First-principles data

compound	symmetry	case	theory	remark	binding energy (C<sub>O</sub><sup>+6</sup> + N<sub>O</sub><sup>+1</sup> -> (C<sub>O</sub>–N<sub>O</sub>)<sup>+7</sup>, energy released on pairing) [eV]
monoclinic HfO2	P21/c	C on O's site next to N on O's site	HSE06	C_O–N_O(+7) may not be converged; the host may rearrange around C_O(+6); C_O(+6) may not be converged; a level of C_O–N_O may be missing	0.34